Calculations on spinel CdCr2S4 (Fd-3m) (no spin) with DFT-PBEsol (remark: doubtful: it includes the strain energy of another functional's geometry) yield a total energy with respect to the ferromagnetically initialized calculation of 1154 meV per Cr atom. With vdW-DF-cx, we obtain for CrTaTe4 (P2/m, monoclinic) (spins alternating (100) planes) (remark: doubtful: it includes the strain energy of another functional's geometry) a total energy with respect to the ferromagnetically initialized calculation of -18.92 meV per Cr atom. Calculations on InCrO3 (Pna21) (no spin) with PBE+U (remark: doubtful: it includes the strain energy of another functional's geometry) yield a total energy with respect to the ferromagnetically initialized calculation of 3559 meV per Cr atom. With DFT-PBE, we obtain for LiCr2InF8 (I422, tetragonal) (no spin) a total energy with respect to the ferromagnetically initialized calculation of 2491 meV per Cr atom. Calculations on Cr3Te4 (C2/m) (no spin) with DFT-r2SCAN (remark: doubtful: it includes the strain energy of another functional's geometry) yield a total energy with respect to the ferromagnetically initialized calculation of 1520 meV per Cr atom. With PBE+U, we obtain for YCrO3 (Pnma) (no spin) (remark: doubtful: it includes the strain energy of another functional's geometry) a total energy with respect to the ferromagnetically initialized calculation of 3439 meV per Cr atom. Calculations on CrTaN2 (P4/mmm, tetragonal) (no spin) with DFT-PBEsol (remark: doubtful: it includes the strain energy of another functional's geometry) yield a total energy with respect to the ferromagnetically initialized calculation of 493.2 meV per Cr atom. Calculations on HfTa3Cr2C6 (C2, monoclinic) (no spin) with DFT-r2SCAN (remark: doubtful: it includes the strain energy of another functional's geometry) yield a total energy with respect to the ferromagnetically initialized calculation of 865.6 meV per Cr atom.